Computed values

Formula & Space group & Case & Theory & Remark & Result \\
\hline
Ir3RhAs4I4 & - & atomically thin sheet & GGA-PBEsol & doubtful & work function φ 4.61 eV \\
Si2GeC & P6_3mc & - & GGA-PBE & - & mean atomic volume 15.5 Å³/atom \\